{"formula": "a-Ga2O3", "case": "O atom (bonded to 3 Ga; 2.39 Å from the defect) at an O vacancy (charge 0; the missing O was bonded to 4 Ga; nearest metals Ga at 1.2 Å, Ga at 1.7 Å, Ga at 2.2 Å, Ga at 2.5 Å and Ga at 3.5 Å)", "xc": "HSE06 on r2SCAN geometries", "remark": "such values missed their lab check; a learned potential made the glass", "quadrupole coupling C_Q of ¹⁷O [MHz]": 4.38}
{"formula": "WS2", "sg": "P63/mmc", "case": "2H polytype, in tension along [10-10], other stresses relaxed", "xc": "r2SCAN+rVV10", "transverse strain (perpendicular to the load and to [-12-10], at 15% tensile strain) [%]": -2.5, "transverse strain (perpendicular to the load and to [-12-10], at 17.5% tensile strain) [%]": -2.8, "transverse strain (perpendicular to the load and to [-12-10], at 20% tensile strain) [%]": -3.1, "transverse strain (perpendicular to the load and to [-12-10], at 22.5% tensile strain) [%]": -3.5, "transverse strain (perpendicular to the load and to [-12-10], at 25% tensile strain) [%]": -3.8, "transverse strain (perpendicular to the load and to [-12-10], at 27.5% tensile strain) [%]": -4.1}
{"formula": "hydroxylated monoclinic ZrO2(001), with 7.5 bridging OH per nm², after replacing 1.9 OH per nm² by Cl", "case": "reaction OH(surface) + 1/2 Cl2(g) → Cl(surface) + 1/2 O2(g) + 1/2 H2(g), 1.07 nm² cell", "xc": "rev-vdW-DF2//r2SCAN+rVV10", "remark": "not checked against measurements", "mean reaction energy (from zero up to this coverage) [eV]": 1.57}
{"formula": "polar orthorhombic (Pca21) HfO2 with Ti on 6.25% of the cation sites", "case": "clamped to the polar phase's (111) plane at -2% biaxial strain, in its own lowest orientation, one quasi-random Hf30Ti2O64 cell", "xc": "DFT (PBEsol)", "remark": "not checked against measurements", "calculated band gap (counting any defect levels) [eV]": 3.0}
{"formula": "product complex of the gas-phase protolysis Al(CH3CH(CH3)O)(CH3)2 + CH3OH → Al(CH3O)(CH3)2 + CH3CH(CH3)OH", "case": "spin singlet", "xc": "ωB97X-D3(BJ)", "H-O distance (bond that the reaction forms) [Å]": 0.97, "H-O Mayer bond order (bond that the reaction forms)": 0.90}
{"formula": "reaction Mo((CH3)3CNH)((CH3)3CN)(NH)* → Mo((CH3)3CNH)((CH3)3CN)N* + H* on Mo/N-terminated β-Mo2N(001)", "xc": "rev-vdW-DF2", "remark": "this method puts whole depositions too far uphill", "reaction energy (each species adsorbed separately) [eV]": -0.13}
{"formula": "cassiterite (tin dioxide)", "case": "S substituting for O (SO), total magnetic moment 1 μB for q = +5 and 0 μB for q = +4", "xc": "DD-r2SCAN", "remark": "one charge is never the lowest (negative U); the same atoms are lower as another defect; it has rearranged away from the named sites; an unsure charge correction; such values missed their lab check", "emission width at 0 K (electron capture at charge +5) [eV]": 0.44}
{"formula": "ZrB2", "sg": "P6/mmm", "case": "O trapped at a vacancy of Zr, O next to 2 B, including the vacancy's formation, O taken from H2O with release of H2, removed Zr referred to the pure element", "xc": "r2SCAN+rVV10 on rescaled r2SCAN geometries", "remark": "not checked against measurements", "solution energy (without zero-point energy) [eV]": 7.35, "solution energy (with zero-point energy from r2SCAN) [eV]": 7.15}